Sr3P4 (Fdd2, No. 43)
functional: r²SCAN+rVV10 and r²SCAN
remark: signs depend on the cell's orientation
piezoelectric strain coefficient (d15): 1.4 pC/N
piezoelectric strain coefficient (d24): -1.8 pC/N
piezoelectric strain coefficient (d31): 0.4 pC/N
piezoelectric strain coefficient (d32): -0.2 pC/N
piezoelectric strain coefficient (d33): 2.2 pC/N

HfZr2Ni4Bi2Sb2 (I-42m, No. 121)
functional: r2SCAN
rms displacement along one axis at 298 K (Hf): 0.065 Å
rms displacement along one axis at 298 K (Zr): 0.066 Å
rms displacement along one axis at 298 K (Ni): 0.073 Å
rms displacement along one axis at 298 K (Bi): 0.070 Å
rms displacement along one axis at 298 K (Sb): 0.072 Å

CdS (R3m, No. 160), electron carriers
functional: r²SCAN + SOC
Seebeck coefficient at 600 K (doping 1e+18 per cm³): -353 μV/K
Seebeck coefficient at 600 K (doping 1e+19 per cm³): -170 μV/K
Seebeck coefficient at 600 K (doping 1e+20 per cm³): -53 μV/K

LiCu(SO4)F (C2/c, No. 15)
functional: HSE06
electronic permittivity: 2.65
refractive index: 1.63
birefringence: 0.148
reflectance below the gap: 0.057
electronic polarisability: 7.42 Å³ per formula unit

BaAg2SnF8 (P2/m)
functional: r2SCAN
mean on site force constant (Ag): 53 N/m
mean on site force constant (Ba): 99 N/m
mean on site force constant (Sn): 538 N/m
mean on site force constant (F): 105 N/m

Ba2CrO4 (P21/c)
functional: r²SCAN+U and HSE06
strongest infrared line: 677 cm-1
strongest infrared line's intensity: 1074 km/mol
total infrared intensity: 5368 km/mol
highest polar longitudinal frequency: 815 cm-1

RhSi3P2 (P1, No. 1)
functional: r2SCAN
strongest Raman line: 192 cm-1
strongest Raman line percent of area: 31
strongest Raman line efficiency: 15000 ×10⁻⁹ per cm per sr
total Raman efficiency: 48000 ×10⁻⁹ per cm per sr
mean electronic permittivity: 16.71

IrAsS (Pca21, No. 29), hole transport
functional: r²SCAN + SOC
Seebeck coefficient at 900 K (doping 1e+18 per cm³): 810 μV/K
Seebeck coefficient at 900 K (doping 1e+19 per cm³): 612 μV/K
Seebeck coefficient at 900 K (doping 1e+20 per cm³): 415 μV/K
Seebeck coefficient at 900 K (doping 1e+21 per cm³): 223 μV/K